Calculated properties

W2GaC (space group P63/mmc), on the lattice of Cr2GaC
functional: DFT (r2SCAN)
average DOS within approximately ±0.2 eV of the Fermi level: 0.438 states/eV per atom
elastic tensor component C11: 525.5 GPa
elastic tensor component C12: 385.8 GPa
elastic tensor component C13: 572.9 GPa
elastic tensor component C33: 655.4 GPa
elastic tensor component C44: 316.7 GPa

ordered Cd0.8Mg0.2O (space group I4/m)
functional: hybrid DFT (HSE06)
theoretical minimum direct band gap: 2.546 eV

NbCo3 (space group I4/mmm), at 3 GPa
functional: PBEsol+DMFT
theoretical band gap: 0.00 eV

Ge1 Li1 Na1 O6 Te1 (space group R3)
functional: SevenNet-l3i5 (machine-learned potential)
compression modulus: 56 GPa

Al1 Sc5 (space group P-62m)
functional: OFR2
theoretical band gap: 0.00 eV

Ge1 Rh2 Si1 Sr1 (space group Cm)
functional: WC
remark: doubtful: it includes the strain energy of another functional's geometry
ΔEf: -0.88 eV per atom

C28H12F4N4O2S2 (space group P-1), at 2 GPa
functional: HSEsol
remark: doubtful
electron band mass: 1.55 m0

C7 Si4 Ti3 (space group R3m), +1.6% biaxial strain in the (0001) plane
functional: DFT (r2SCAN)
ε⊥ (normal to the (0001) plane): -0.698 %

Au1 Pt5 (space group Cmmm)
functional: SevenNet-l3i5 (machine-learned potential)
atomic volume: 16.1 Å³/atom

Hf3 S2 Se6 V1 (space group P3m1)
functional: PBEsol+DMFT
maximum long-time d-shell magnetic moment in the paramagnetic phase: 1.194 μB
largest instantaneous d-electron local moment: 2.033 μB
mass enhancement factor: 2.098

ordered Si0.5Ge0.1Sn0.4 (space group R3m)
functional: DFT (r2SCAN)
average DOS within approximately ±0.2 eV of the Fermi level: 0.020 states/eV per atom

F6 Sb1 Tl1 (space group R-3)
functional: DFT (LDA)
ΔEf: -2.36 eV per atom

H6 Rb2 Si1 (space group Fm-3m), -3% biaxial strain in the (111) plane
functional: mTASK
electron band mass: 0.48 m0

P5 Rh5 Ta4 (space group I-4), at 4 GPa
functional: DFT (r2SCAN)
remark: doubtful
hole eff. mass (directional harmonic avg.): 1.039 m0

Ba3SSe2 (space group Immm)
functional: vdW-DF-C09
remark: doubtful
electron band mass: 0.39 m0

C12H6Se6 (space group C2/c)
functional: r2SCAN+D3(BJ)
remark: without LO-TO splitting
highest phonon wavenumber at q = 0 (without LO–TO splitting): 3223 1/cm

Au2 Cd2 Sc1 Y1 (space group P4/mmm), +1.5% biaxial strain in the (110) plane
functional: SevenNet-0 (machine-learned potential)
elastic strain energy: 3.492 meV per atom
direction-averaged in-plane stress σip (positive for tension): 1.665 GPa

Ba1 Cd2 Cs2 S4 (space group C2/m)
functional: PBEsol+D3(BJ)
theoretical minimum direct band gap: 1.743 eV

Ga1 La1 Pd2 (space group P63/mmc)
functional: BEEF-vdW
atomic volume: 21.3 Å³/atom

Ca1 Ge2 Ni1 (space group Cmcm)
functional: DFT (r2SCAN)
ΔEf: -0.57 eV per atom

As2 C1 Fe6 (space group P-31m), at 10 GPa
functional: DFT (PBEsol)
atomic volume: 11.2 Å³/atom

C5H6N2O5 (space group P-1), +1.2% biaxial strain in the (001) plane
functional: r2SCAN+D3(BJ)
theoretical band gap: 2.80 eV

orthorhombic Sb2O3 (space group Pccn), -2.25% uniaxial strain along [001], other dimensions held
functional: DFT (PBEsol)
lowest zone-center optical phonon frequency (negative if imaginary): 32.18 1/cm
mean high-frequency relative permittivity: 5.843
directionally averaged long-wavelength refractive index: 2.417
expt.: unstrained Sb2O3 (valentinite, Pccn): refractive index = 2.35 (at 589 nm, anisotropic crystal)

O1-NiO2 (space group P-3m1)
functional: DD-r2SCANH
remark: doubtful: the k-points may have missed a band edge, or a crossing of bands
theoretical band gap: 2.24 eV